1. AlHF2* → AlF2* + H* on Al/Ru-terminated RuAl(110): rev-vdW-DF2 transition-state Al–H bond length for the bond being broken 2.52 angstrom, transition-state imaginary-mode wavenumber with immobile slab atoms, sign dropped 401 cm-1, q_Bader(ads) at the TS 0.05 e, ZPE correction to the forward barrier -0.05 eV
2. the reaction AlH(acac)* → Al(acac)* + H* on Al-terminated NiAl(100), acac: acetylacetonate: rev-vdW-DF2 transition-state Al–H bond length for the bond being broken 3.50 angstrom, transition-state imaginary-mode wavenumber with immobile slab atoms, sign dropped 334 cm-1, q_Bader(ads) at the TS -2.44 e, ZPE correction to the forward barrier -0.08 eV